Simulation summary

Within r2SCAN meta-GGA, a neutral Al vacancy in TaCu2Al (P4mm) (32-atom cell) is found to have a DOS near E_F (about ±0.4 eV) of 0.446 states/eV per atom.

Hf2TiC3 (P-3m1) was studied in BEEF-vdW, where its DOS near E_F (about ±0.4 eV) equals 0.160 states/eV per atom.

Rb2AcOsO6 (Fm-3m) was studied in HISS, where its DOS near E_F (about ±0.4 eV) equals 0.455 states/eV per atom.

Within DFT (PBEsol), CsNa2Bi (Pmmn) is found to have a DOS near E_F (about ±0.4 eV) of 0.389 states/eV per atom, a modulus of rigidity (Hill average) of 5.95 GPa, an aggregate Young's modulus Y (VRH) of 15.15 GPa and a Poisson's ratio (Hill) of 0.274.